{"formula": "AlCuSe2 (010)", "sg": "Pmc21, no. 26", "xc": "r2SCAN+rVV10", "E_vac − E_VBM (semilocal DFT) [eV]": 4.91, "semilocal electron affinity χ = E_vac − EC [eV]": 3.57}
{"formula": "GaSiTe", "sg": "R-3m", "case": "(0001) surface", "xc": "r2SCAN+rVV10", "E_vac − E_VBM (semilocal DFT) [eV]": 4.70, "semilocal electron affinity χ = E_vac − EC [eV]": 3.81}
{"formula": "Nb2O8RbTa (010)", "sg": "Cmcm, no. 63", "case": "atoms: as cut", "xc": "r2SCAN+rVV10", "E_vac − E_VBM (semilocal DFT) [eV]": 4.30, "semilocal electron affinity χ = E_vac − EC [eV]": 1.13}
{"formula": "YAlO3", "sg": "R-3c", "case": "(11-20) surface, against: GaAs", "xc": "r²SCAN", "remark": "about 0.8 eV less on a face of like energy", "E_vac − E_VBM (semilocal DFT) [eV]": 6.99, "semilocal electron affinity χ = E_vac − EC [eV]": 1.30}
{"formula": "Bi4O12SrZn (001)", "sg": "P21/m, no. 11", "xc": "r2SCAN+rVV10", "E_vac − E_VBM (semilocal DFT) [eV]": 8.40, "semilocal electron affinity χ = E_vac − EC [eV]": 7.12}
{"formula": "O7ReSbZn (0001)", "sg": "P-3, no. 147", "xc": "r2SCAN+rVV10", "E_vac − E_VBM (semilocal DFT) [eV]": 9.38, "semilocal electron affinity χ = E_vac − EC [eV]": 6.13}
{"formula": "CdSb2O6", "sg": "P-31m", "case": "(0001) surface", "xc": "r2SCAN+rVV10", "E_vac − E_VBM (semilocal DFT) [eV]": 7.56, "semilocal electron affinity χ = E_vac − EC [eV]": 5.13}
{"formula": "GeS3Sn2 (100)", "sg": "Pnma, no. 62", "case": "against: TiO2", "xc": "r2SCAN+rVV10", "E_vac − E_VBM (semilocal DFT) [eV]": 4.78, "semilocal electron affinity χ = E_vac − EC [eV]": 3.77}
{"formula": "double perovskite Ca2MgO6W (010)", "case": "against: GaN", "xc": "r²SCAN", "remark": "about 1.7 eV less on a face of like energy", "E_vac − E_VBM (semilocal DFT) [eV]": 7.30, "semilocal electron affinity χ = E_vac − EC [eV]": 3.41}
{"formula": "α-B3LaO6 (001)", "case": "against: Si", "xc": "r²SCAN", "E_vac − E_VBM (semilocal DFT) [eV]": 6.88, "semilocal electron affinity χ = E_vac − EC [eV]": 1.45}
{"formula": "AlFO3Sr2 (001)", "sg": "P4/nmm, no. 129", "xc": "r2SCAN+rVV10", "E_vac − E_VBM (semilocal DFT) [eV]": 3.51, "semilocal electron affinity χ = E_vac − EC [eV]": -0.52}
{"formula": "CdFHO (010)", "sg": "Pnma, no. 62", "xc": "r2SCAN+rVV10", "E_vac − E_VBM (semilocal DFT) [eV]": 6.93, "semilocal electron affinity χ = E_vac − EC [eV]": 4.44}
{"formula": "O4SiSr2 (001)", "sg": "Pnma, no. 62", "xc": "r²SCAN", "remark": "from the mean of two faces 0.4 eV apart; about 1.9 eV more on a face of like energy", "E_vac − E_VBM (semilocal DFT) [eV]": 4.50, "semilocal electron affinity χ = E_vac − EC [eV]": 0.40}
{"formula": "As2Ba2S6Zn (100)", "sg": "P21, no. 4", "case": "against: CdTe", "xc": "r2SCAN+rVV10", "E_vac − E_VBM (semilocal DFT) [eV]": 5.22, "semilocal electron affinity χ = E_vac − EC [eV]": 3.19}
{"formula": "AsNThZn (0001)", "sg": "R-3m, no. 166", "case": "atoms: as cut", "xc": "r2SCAN+rVV10", "E_vac − E_VBM (semilocal DFT) [eV]": 3.88, "semilocal electron affinity χ = E_vac − EC [eV]": 2.93}
{"formula": "CaNiO6TaY (010)", "sg": "Pc, no. 7", "case": "against: GaAs", "xc": "r2SCAN+U", "remark": "about 0.4 eV less on a face of like energy", "E_vac − E_VBM (semilocal DFT) [eV]": 6.98, "semilocal electron affinity χ = E_vac − EC [eV]": 2.95}
{"formula": "ClH2InNS2Sc (001)", "sg": "P21/m, no. 11", "xc": "r2SCAN+rVV10", "E_vac − E_VBM (semilocal DFT) [eV]": 6.50, "semilocal electron affinity χ = E_vac − EC [eV]": 4.62}
{"formula": "BiZnReO7", "sg": "P-3", "case": "(0001) surface", "xc": "r2SCAN+rVV10", "E_vac − E_VBM (semilocal DFT) [eV]": 9.29, "semilocal electron affinity χ = E_vac − EC [eV]": 7.70}
{"formula": "K3LuH6", "sg": "P21/c", "case": "(101) surface", "xc": "r²SCAN", "remark": "about 1.2 eV more on a face of like energy", "E_vac − E_VBM (semilocal DFT) [eV]": 4.44, "semilocal electron affinity χ = E_vac − EC [eV]": 0.91}
{"formula": "AgF4Na (010)", "sg": "Cmc21, no. 36", "xc": "r2SCAN+rVV10", "E_vac − E_VBM (semilocal DFT) [eV]": 9.03, "semilocal electron affinity χ = E_vac − EC [eV]": 7.03}
{"formula": "As2S3 (010)", "sg": "P21/c, no. 14", "case": "against: water", "xc": "r2SCAN+rVV10", "E_vac − E_VBM (semilocal DFT) [eV]": 5.80, "semilocal electron affinity χ = E_vac − EC [eV]": 3.90}
{"formula": "O6PbSnTi (110)", "sg": "P42nm, no. 102", "xc": "r2SCAN+rVV10", "E_vac − E_VBM (semilocal DFT) [eV]": 7.73, "semilocal electron affinity χ = E_vac − EC [eV]": 5.97}
{"formula": "AlAsO4 (011)", "sg": "P21/c, no. 14", "xc": "r2SCAN+rVV10", "E_vac − E_VBM (semilocal DFT) [eV]": 8.21, "semilocal electron affinity χ = E_vac − EC [eV]": 5.51}
{"formula": "HfO6Pb2 (010)", "sg": "Pbcn, no. 60", "xc": "r2SCAN+rVV10", "E_vac − E_VBM (semilocal DFT) [eV]": 7.52, "semilocal electron affinity χ = E_vac − EC [eV]": 6.29}
{"formula": "Cl3Ga (20-1)", "sg": "C2/m, no. 12", "case": "against: GaAs", "xc": "r2SCAN+rVV10", "remark": "about 0.4 eV less on a face of like energy", "E_vac − E_VBM (semilocal DFT) [eV]": 8.34, "semilocal electron affinity χ = E_vac − EC [eV]": 3.81}
{"formula": "B6Ba6CaO18Zr (11-20)", "sg": "R-3, no. 148", "xc": "r2SCAN+rVV10", "remark": "about 1.6 eV more on a face of like energy", "E_vac − E_VBM (semilocal DFT) [eV]": 3.96, "semilocal electron affinity χ = E_vac − EC [eV]": -0.82}
{"formula": "O3SeSr (100)", "sg": "Pnma, no. 62", "xc": "r2SCAN+rVV10", "E_vac − E_VBM (semilocal DFT) [eV]": 5.90, "semilocal electron affinity χ = E_vac − EC [eV]": 1.54}
{"formula": "NaP2S6Y (001)", "sg": "C2, no. 5", "xc": "r2SCAN+rVV10", "E_vac − E_VBM (semilocal DFT) [eV]": 7.03, "semilocal electron affinity χ = E_vac − EC [eV]": 4.19}
{"formula": "ClHHg2S2 (001)", "sg": "P21/m, no. 11", "xc": "r2SCAN+rVV10", "E_vac − E_VBM (semilocal DFT) [eV]": 5.60, "semilocal electron affinity χ = E_vac − EC [eV]": 4.63}
{"formula": "F18Nb3Ni (0001)", "sg": "R-3, no. 148", "xc": "r2SCAN+rVV10", "E_vac − E_VBM (semilocal DFT) [eV]": 10.27, "semilocal electron affinity χ = E_vac − EC [eV]": 9.30}
{"formula": "aragonite-type BLaO3 (101)", "xc": "r2SCAN+rVV10", "E_vac − E_VBM (semilocal DFT) [eV]": 5.95, "semilocal electron affinity χ = E_vac − EC [eV]": 0.63}
{"formula": "Ca4Li10NaNbS20Si4 (100)", "sg": "I222, no. 23", "xc": "r2SCAN+rVV10", "E_vac − E_VBM (semilocal DFT) [eV]": 6.67, "semilocal electron affinity χ = E_vac − EC [eV]": 4.75}